Simulation summary

Formula, System, Method, Remark, Result
the aqueous cleavage of the Si-Ge bond of SiF3-GeH3 (a cluster model of SiGe) by F⁻, "3 further explicit waters, etchant at 1 mol/L, associative path", r2SCAN-D4/SMD//B3LYP-D4, this method missed its lab check; the change with temperature is unreliable; ωB97M-V's barriers for Ge and SiGe are far above those from measured etch rates, "log10 of the Eyring rate per bond in s⁻¹ (80 °C, 1 mol/L of etchant) 6.0"
Si–O bond cleavage in Si(OH)₂F-OSi(OH)₃ (a cluster model of SiO₂) by H₃PO₄ in aqueous solution, "microsolvated by 3 extra waters, 1 mol/L etchant, associative route", PBE0-D3(BJ)/SMD//B3LYP-D4, this method missed its lab check; the change with temperature is unreliable, "log10 of the Eyring rate per bond in s⁻¹ (80 °C, 1 mol/L of etchant) 3.1; log10 of the Eyring rate per bond in s⁻¹ (160 °C, 1 mol/L of etchant) 2.6"
Si–O bond cleavage in Si(OH)₃-OSi(OSiH₃)₃ (a cluster model of SiO₂) by HF in aqueous solution, "microsolvated by 3 extra waters, 1 mol/L etchant, associative route", r2SCAN-D4/SMD//B3LYP-D4, this method missed its lab check; the change with temperature is unreliable, "log10 of the Eyring rate per bond in s⁻¹ (80 °C, 1 mol/L of etchant) 3.3"
"Ti–N bond-breaking step in wet etching of surface-oxidized titanium nitride by aqueous H₂O₂ (Ti(OH)₃-NH₂ cluster, no O–O scission)", "3 extra explicit H2O, [etchant] = 1 M, incoming ligand coordinates to the metal first", LC-ωPBE-D3(BJ)/SMD//B3LYP-D4, "this method missed its lab check; the change with temperature is unreliable; the metal has fewer neighbors than in many solids, so may react far more easily than its film; the metal may hold too few waters; ωB97M-V's barriers on metals are below measured ones", "log10 of the Eyring rate per bond in s⁻¹ (80 °C, 1 mol/L of etchant) 5.1"
Si–Ge bond cleavage in SiH₂(OH)-GeH₃ (a cluster model of SiGe) by HF in aqueous solution, "microsolvated by 3 extra waters, 1 mol/L etchant, associative route", LC-ωPBE-D3(BJ)/SMD//B3LYP-D4, this method missed its lab check; the change with temperature is unreliable; ωB97M-V's barriers for Ge and SiGe are far above those from measured etch rates, "log10 of the Eyring rate per bond in s⁻¹ (80 °C, 1 mol/L of etchant) -0.5"
Sn–O bond cleavage in Sn(OH)₃-OSn(OH)₃ (a cluster model of SnO₂) by HCl in aqueous solution, "with 3 extra waters treated explicitly, 1 mol L⁻¹ preassembled etchant, metal first coordinates the incoming group", r2SCAN-D4/SMD//B3LYP-D4, "this method missed its lab check; the change with temperature is unreliable; the metal has fewer neighbors than in many solids, so may react far more easily than its film; the metal may hold too few waters; ωB97M-V's barriers on metals are below measured ones; forms with a further bridge, which can be much lower, were left out", "log10 of the Eyring rate per bond in s⁻¹ (80 °C, 1 mol/L of preassociated etchant) 5.8"
the aqueous cleavage of the Si-Si bond of SiH2F-SiH3 (a cluster model of silicon) by OH⁻, "3 further explicit waters, etchant at 1 mol/L, associative path", r2SCAN-D4/SMD//B3LYP-D4, "this method missed its lab check; the change with temperature is unreliable; rough, as its top isn't a saddle", "log10 of the Eyring rate per bond in s⁻¹ (80 °C, 1 mol/L of etchant) 6.3"
aqueous Si–Si hydrolysis of the silicon model cluster Si(OH)₃–SiH₃, "pure water, 6 explicit water molecules added, via the associative pathway", ωB97M-V/C-PCM//B3LYP-D4, this method missed its lab check; the change with temperature is unreliable, "log10 of the Eyring rate per bond in s⁻¹ (80 °C, in pure water) -2.7; log10 of the Eyring rate per bond in s⁻¹ (160 °C, in pure water) -1.5"